First-principles data

With rev-vdW-DF2, we obtain for the reaction AlCl* → Al* + Cl* on Al/Cu-terminated η2-CuAl(001) (axes b < c < a) an aluminum-chlorine distance in the activated complex (bond being broken) of 3.21 Å, a magnitude of the imaginary vibrational wavenumber at the saddle point, slab kept rigid of 64 cm⁻¹, a net charge on the adsorbate at the saddle point (Bader partitioning) of -0.53 e and a ZPE difference between transition state and initial state of -0.01 eV.
With rev-vdW-DF2, we obtain for the elementary step Al(CH3)2ClF* → Al(CH3)2F* + Cl* at the Al/Ru-terminated (110) surface of RuAl an aluminum-chlorine distance in the activated complex (bond being broken) of 3.46 Å, a magnitude of the imaginary vibrational wavenumber at the saddle point, slab kept rigid of 33 cm⁻¹, a net charge on the adsorbate at the saddle point (Bader partitioning) of -0.54 e and a ZPE difference between transition state and initial state of -0.01 eV.
With rev-vdW-DF2, we obtain for loss of one Cl atom from adsorbed Al(CH2CHCH2)Cl2 to the surface, forming Al(CH2CHCH2)Cl* and Cl*, on Al-terminated NiAl(100) an aluminum-chlorine distance in the activated complex (bond being broken) of 2.90 Å, a magnitude of the imaginary vibrational wavenumber at the saddle point, slab kept rigid of 51 cm⁻¹, a net charge on the adsorbate at the saddle point (Bader partitioning) of -2.68 e and a ZPE difference between transition state and initial state of -0.02 eV.